formula; case; method; result
InMe3 adsorbed on α-quartz SiO2(0001) with 9.7 geminal silanols per nm²; not dissociated, surface concentration 0.70E14 cm-2; r2SCAN+rVV10; "shortest bond length between an In atom of the adsorbate and an O atom of the surface 2.42 Å; largest In-C bond length change upon adsorption 0.039 Å"
InCl3 adsorbed on the hydroxylated (0001) surface of α-Al2O3, with 15.3 bridging OH groups per nm²; not dissociated, surface concentration 0.73E14 cm-2; r2SCAN+rVV10; "shortest bond length between an In atom of the adsorbate and an O atom of the surface 2.26 Å; length of the shortest O-H···Cl H-bond, measured from the surface H atom to the acceptor 2.08 Å; largest In-Cl bond length change upon adsorption 0.146 Å"